{"formula": "AlInAu2Sb4", "sg": "P222", "xc": "DFT (r2SCAN)", "DOS near EF (about ±0.2 eV) [states/eV per atom]": 0.474}
{"formula": "Ti3Co3Ge2Si", "sg": "P-62m", "case": "-1% (0001) biaxial strain", "xc": "DFT (PBE)", "remark": "doubtful: the average over energy may be far from the value at the Fermi level itself, and can even change the other way", "DOS near EF (about ±0.2 eV) [states/eV per atom]": 0.789}
{"formula": "TaW3", "sg": "Ama2", "case": "+2.25% strain applied along the [001] axis", "xc": "DFT (PBE)", "DOS near EF (about ±0.2 eV) [states/eV per atom]": 0.644, "E_strain [meV per atom]": 5.454, "stress along the uniaxial loading direction (positive for tension) [GPa]": 4.858}
{"formula": "PdIrGeSi", "sg": "Pmn2_1", "xc": "DFT (r2SCAN)", "DOS near EF (about ±0.2 eV) [states/eV per atom]": 0.189}
{"formula": "TiN", "xc": "DFT (PBE)", "DOS near EF (about ±0.2 eV) [states/eV per atom]": 0.426, "average band velocity magnitude at EF [10⁵ m/s]": 7.005, "shear modulus (VRH average) [GPa]": 185.1, "E_Hill [GPa]": 454.1, "second-order elastic constant C11 [GPa]": 577.1, "second-order elastic constant C12 [GPa]": 127.3, "experiment": "shear modulus = 173 GPa (Brillouin scattering), Young's modulus = 350 GPa, C11 = 625 GPa (cubic), C12 = 171 GPa (cubic)"}
{"formula": "NbTe2", "case": "two-dimensional crystal", "xc": "WC", "DOS near EF (about ±0.2 eV) [states/eV per atom]": 1.028}
{"formula": "Hg2CrGe2", "sg": "Imm2", "xc": "DFT (r2SCAN)", "DOS near EF (about ±0.2 eV) [states/eV per atom]": 0.291, "spin polarization near the Fermi level [%]": 25.48, "largest local spin magnetic moment μ_spin [Bohr magnetons]": 3.988}
{"formula": "HfTi3Si2Ge2", "sg": "Pm", "case": "at 3 GPa", "xc": "DFT (PBE)", "DOS near EF (about ±0.2 eV) [states/eV per atom]": 0.286}